DFT results

[PBEsol on rescaled r2SCAN geometries] scandium trialuminide [Pm-3m], V_Al–F complex, F coordinated by 1 Al and 2 Sc, vacancy formation energy included, F referenced to F2 gas and removed Al to elemental Al (remark: not checked against measurements): solution energy without ZPE correction = -1.48 eV, dissolution energy with r2SCAN zero-point correction = -1.47 eV
[RPBE on r2SCAN geometries] interstitial Li in amorphous Ti37Al27C36, largest-void insertion with ionic relaxation, mean of the per-site values (remark: not checked against measurements; a learned potential made the glass): formation energy with μ_Li = E(bulk Li) = 0.18 eV
[r²SCAN] pentatitanium trisilicide [P63/mcm], Ni_{Ti}, most stable of the symmetry-inequivalent sites, chemical-potential limits from the pure elements or the onset of spontaneous vacancies, other compounds neglected (remark: not checked against measurements; a lower electronic state may exist): solution energy of Ni under Ti-rich conditions, relative to bulk Ni = 1.06 eV, solution energy of Ni under Si-rich conditions, relative to bulk Ni = -0.24 eV
[r²SCAN] dimolybdenum nitride [I4₁/amd], N-site Ag (remark: not checked against measurements; the host's order may not be its lowest; the perfect host can distort, which makes this less sure): E_sol(Ag) vs. bulk Ag and N2 = 7.58 eV
[optB86b-vdW on r2SCAN geometries] Ta2N [P-31m], interstitial Sn (remark: not checked against measurements): heat of solution of Sn from bulk tin = 8.84 eV
[r²SCAN] vanadium aluminum carbide [P63/mmc], H_{i}, most stable site, H next to 3 V and 3 Al and 1 C, H taken from H2 gas (remark: not checked against measurements): solution energy without ZPE correction = 0.28 eV, E_sol (with ZPE) = 0.32 eV
[PBEsol on r2SCAN geometries] zirconium nitride [Fm-3m], Ru_{Zr} (remark: not checked against measurements): dissolution energy of Ru with elemental bulk Ru and Zr as reference states = 5.28 eV
[PBEsol on r2SCAN geometries] molybdenum disilicide [I4/mmm], Ag_{i} (remark: not checked against measurements; may not be converged with the cell's size): heat of solution of Ag from bulk silver = 6.39 eV
[PBEsol on r2SCAN geometries] tantalum nitride [P-6m2], Cu_{i} (remark: not checked against measurements): heat of solution of Cu from bulk copper = 7.64 eV
[rev-vdW-DF2 on r2SCAN+rVV10 geometries] amorphous SiN:H containing 20 at.% hydrogen (modeled as Si44N62H26), one Ne atom, most stable location in one simulation box, center-to-nearest-atom distance in undisturbed glass: 2.18 Å, shortest contact: Ne···H 2.26 Å (remark: not checked against measurements; the glass is a bond-switching model): solution energy (relative to the free gas, negative if bound) = 0.12 eV
[HSE06 on r2SCAN geometries] interstitial Tl in amorphous SiO2, q = +1, E_F = E_g/2 above the VBM, average of the lowest-energy sites of all cells (remark: not checked against measurements; a learned potential made the glass): solution energy (atomic Tl reference) = -2.22 eV
[r²SCAN] tungsten mononitride [Pm-3m], Ru_{i} (remark: not checked against measurements): heat of solution of Ru from bulk ruthenium = 1.71 eV
[r2SCAN+rVV10 on rescaled r2SCAN geometries] iridium [Fm-3m], O_{i}, preferred site, O with 4 Ir nearest neighbors, H2O as O source and H2 as by-product (remark: the same calculation in r2SCAN missed its lab check on heats of solution): solution energy without ZPE correction = 4.68 eV, dissolution energy with r2SCAN zero-point correction = 4.51 eV
[optB86b-vdW on r2SCAN geometries] ruthenium [P63/mmc], Ag_{Ru} (remark: not checked against measurements): heat of solution of Ag from bulk silver = 1.87 eV
[r²SCAN] tungsten [Im-3m], Cl_{i}, most stable position, Cl coordination: 4 W, Cl source: Cl2(g) (remark: not checked against measurements): solution energy without ZPE correction = 8.39 eV, E_sol (with ZPE) = 8.46 eV
[HSE06 on r2SCAN geometries] an extra Cu atom in borophosphosilicate glass with three B and two P to 14 Si, charge +1, Fermi level at mid-gap, mean over cells' lowest sites (remark: not checked against measurements; the glass is a bond-switching model): solution energy (atomic Cu reference) = -2.54 eV
[PBEsol on r2SCAN geometries] copper dialuminide [I4/mcm], Ru_{Cu}, chemical-potential range limited by precipitation of the pure elements or by vacancies forming spontaneously, without other compounds as competing phases (remark: not checked against measurements): solution energy of Ru under Cu-rich conditions, relative to bulk Ru = -0.74 eV, solution energy of Ru under Al-rich conditions, relative to bulk Ru = -1.27 eV
[r²SCAN] an extra Ba atom in organosilicate glass (SiCOH) with CH2 as a quarter of its bridges, charge +2, Fermi level at mid-gap, mean over cells' lowest sites (remark: not checked against measurements; the glass is a bond-switching model): formation energy with μ_Ba = E(bulk Ba) = -1.25 eV, solution energy (atomic Ba reference) = -3.26 eV
[PBEsol on r2SCAN geometries] interstitial Ru in amorphous La2O3, q = +2, E_F = E_g/2 above the VBM, average of the lowest-energy sites of all cells (remark: not checked against measurements; a learned potential made the glass; the glass settled further in some cells; this method may prefer other sites): formation energy with μ_Ru = E(bulk Ru) = 1.62 eV, solution energy (atomic Ru reference) = -6.15 eV
[RPBE on rescaled r2SCAN geometries] palladium [Fm-3m], H–vacancy complex, hydrogen uptake from gaseous H2 at a site bordered by 3 Pd, counting the cost of creating the vacancy (remark: not checked against measurements; run without spin, though r2SCAN would give the crystal moments): solution energy without ZPE correction = 0.89 eV, dissolution energy with r2SCAN zero-point correction = 0.93 eV
[HSE06 on r2SCAN geometries] interstitial Co in amorphous SiO2, q = +1, E_F = E_g/2 above the VBM, average of the lowest-energy sites of all cells (remark: not checked against measurements; a learned potential made the glass): solution energy (atomic Co reference) = -1.81 eV
[RPBE on r2SCAN geometries] WSi2 [I4/mmm], Pt on W's site (remark: not checked against measurements; may not be converged with the cell's size): dissolution energy of Pt with elemental bulk Pt and W as reference states = 1.81 eV
[PBEsol on r2SCAN geometries] interstitial Rh in amorphous HfO2, q = -1, E_F = E_g/2 above the VBM, average of the lowest-energy sites of all cells (remark: not checked against measurements; a learned potential made the glass; the glass settled further in some cells): formation energy with μ_Rh = E(bulk Rh) = 2.88 eV, solution energy (atomic Rh reference) = -3.79 eV
[PBEsol on rescaled r2SCAN geometries] molybdenum [Im-3m], F_{i}, most stable position, F coordination: 4 Mo, F source: F2(g) (remark: not checked against measurements): solution energy without ZPE correction = 1.68 eV, dissolution energy with r2SCAN zero-point correction = 1.73 eV